Compound, System, Method, Remark, Quadrupole coupling C_Q of ¹⁷O [MHz]
non-crystalline InGaZnO4 formed by cooling at 270 kelvin per picosecond, "O atom (bonded to 1 In, 1 Ga and 2 Zn; 3.72 Å from the defect) at interstitial H (charge -1; as a hydroxyl; nearest metals Ga at 2.5 Å, Ga at 2.6 Å, Zn at 2.6 Å, In at 2.7 Å and Ga at 2.8 Å)", HSE06 on r2SCAN geometries, "such values missed their lab check; a learned potential made the glass; it may ionize in a larger cell; metals trap two of the electrons, and in HSE06 such forms are almost never as stable as charge +1; includes a lasting rearrangement of the glass", -4.01